Sn4O5 in I4/m was studied in hybrid DFT (HSE06), where its density of states within about 0.2 eV of the Fermi level equals 0.278 states/eV per atom.
KBeAs (potassium beryllium arsenide) in P-6m2 was studied in HLE16, where its mean electronic relative permittivity equals 5.547 and its long-wavelength refractive index (mean over directions) equals 2.355.